Calculated properties

HF2⁻-induced splitting of the Ge–N bond in the oxidized germanium nitride surface model GeF3-NHGe(OH)3 under aqueous conditions, 3 further explicit waters, etchant at 1 mol/L, associative path; ωB97M-V/C-PCM//B3LYP-D4 (remark: this method missed its lab check; in ωB97M-V/SMD it lies below a neighboring minimum, so is no barrier from that side); Gibbs energy of the second transition state relative to the separated reactants (3 H transfers, 25 °C): -26.5 kJ/mol
cleavage of the Ge–O bond by HF in water for the Ge(OH)3-OSiH3 cluster model of oxidized SiGe, 2 further explicit waters, etchant at 1 mol/L, associative path; ωB97M-V/SMD//B3LYP-D4 (remark: this method missed its lab check; in ωB97M-V/SMD it lies below a neighboring minimum, so is no barrier from that side); Gibbs energy of the second transition state relative to the separated reactants (H transfer, 25 °C): 22.6 kJ/mol
aqueous cleavage of the Si-O bond of Si(OH)3-OB(OH)3⁻ (a cluster model of borosilicate glass) by HF with HCl, 3 further explicit waters, etchant at 1 mol/L, its parts already together, associative path; ωB97M-V/C-PCM//B3LYP-D4 (remark: this method missed its lab check; in ωB97M-V/SMD it lies below a neighboring minimum, so is no barrier from that side); Gibbs energy of the second transition state relative to the separated reactants (H transfer, 25 °C): -30.6 kJ/mol; Gibbs energy of the fourth transition state relative to the separated reactants (H transfer, 25 °C): -35.6 kJ/mol
Si-O bond breaking by HF2⁻(aq) in SiO2 modeled as a Si(OH)2F-OSi(OH)3 cluster, 4 further explicit waters, etchant at 1 mol/L, associative path; PBE0-D3(BJ)/SMD//B3LYP-D4 (remark: this method missed its lab check; the vibrations don't confirm a saddle); Gibbs energy of the second transition state relative to the separated reactants (Si-O breaks and H transfer, 25 °C): 29.9 kJ/mol
aqueous cleavage of the Si-N bond of Si(OSiH3)3-NHSiH3 (a cluster model of silicon oxynitride) by HO2⁻ (keeping its O-O bond), 3 further explicit waters, etchant at 1 mol/L, associative path; ωB97M-V/SMD//B3LYP-D4 (remark: this method missed its lab check; in ωB97M-V/SMD it lies below a neighboring minimum, so is no barrier from that side); Gibbs energy of the second transition state relative to the separated reactants (H transfer, 25 °C): 28.9 kJ/mol; Gibbs energy of the third transition state relative to the separated reactants (Si-N breaks, 25 °C): 26.9 kJ/mol
the aqueous cleavage of the Hf-O bond of Hf(OH)3-OHf(OH)3 (a cluster model of HfO2) by two HF, 3 further explicit waters, etchant at 1 mol/L, its parts already together, a path on which the metal first binds the new group; PBE0-D3(BJ)/SMD//B3LYP-D4 (remark: this method missed its lab check; includes the metal's uptake of water; the metal may hold too few waters; forms with a further bridge, which can be much lower, were left out); Gibbs energy of the second transition state relative to the separated reactants (Hf-F forms, 25 °C): -94.1 kJ/mol
Si(OH)3–GeH3 + H2O (aqueous Si–Ge cleavage assisted by NH3, SiGe cluster model), 3 further explicit waters, etchant at 1 mol/L, associative path; LC-ωPBE-D3(BJ)/SMD//B3LYP-D4 (remark: this method missed its lab check; in ωB97M-V/SMD it lies below a neighboring minimum, so is no barrier from that side); Gibbs energy of the second transition state relative to the separated reactants (H transfer, 25 °C): 50.9 kJ/mol; Gibbs energy of the third transition state relative to the separated reactants (Si-Ge breaks, 25 °C): 55.2 kJ/mol
Si–N bond cleavage by aqueous H2PO4⁻ in the silicon nitride cluster model SiH(OH)2-NHSiH3, 3 further explicit waters, etchant at 1 mol/L, associative path; LC-ωPBE-D3(BJ)/SMD//B3LYP-D4 (remark: this method missed its lab check; no saddle was found, so a constrained structure stands in for it; in ωB97M-V/SMD it lies below a neighboring minimum, so is no barrier from that side); Gibbs energy of the second transition state relative to the separated reactants (Si-N breaks, 25 °C): -0.1 kJ/mol
B–N bond cleavage in B(NH2)2–NHB(NH2)2 (cluster model of BN) by aqueous HF2⁻, 3 further explicit waters, etchant at 1 mol/L, associative path; PBE0-D3(BJ)/SMD//B3LYP-D4 (remark: this method missed its lab check; in ωB97M-V/SMD it lies below a neighboring minimum, so is no barrier from that side); Gibbs energy of the second transition state relative to the separated reactants (H transfer, 25 °C): 49.3 kJ/mol; Gibbs energy of the third transition state relative to the separated reactants (H transfer, 25 °C): 44.5 kJ/mol
oxidative attack of H2O2 on the Zn–S bond of the Zn(OH)(H2O)2–SH cluster model of ZnS in water, 3 further explicit waters, etchant at 1 mol/L, multistep oxidation; ωB97M-V/C-PCM//B3LYP-D4 (remark: this method missed its lab check; probably too high, as this functional overestimates saddles with a long O-O bond; includes the metal's uptake of water; the metal may hold too few waters); Gibbs energy of the second transition state relative to the separated reactants (Zn-O forms, S-O forms, Zn-S breaks, O-O breaks and H transfer, 25 °C): 112.8 kJ/mol
Sc-N bond breaking by HF2⁻(aq) in ScN modeled as a Sc(OH)2(H2O)-NHSc(OH)2(H2O) cluster, 3 further explicit waters, etchant at 1 mol/L, a path on which the metal first binds the new group; PBE0-D3(BJ)/SMD//B3LYP-D4 (remark: this method missed its lab check; includes the metal's uptake of water; the metal may hold too few waters; forms with a further bridge, which can be much lower, were left out); Gibbs energy of the second transition state relative to the separated reactants (Sc-F forms and Sc-O breaks, 25 °C): -47.6 kJ/mol
Si(NH2)3-NH2 + H2O reaction in aqueous solution (Si–N cleavage, silicon nitride cluster model), 1 further explicit water, in pure water, associative path; PBE0-D3(BJ)/SMD//B3LYP-D4 (remark: this method missed its lab check; in ωB97M-V/SMD it lies below a neighboring minimum, so is no barrier from that side); Gibbs energy of the second transition state relative to the separated reactants (Si-N breaks, 25 °C): 0.7 kJ/mol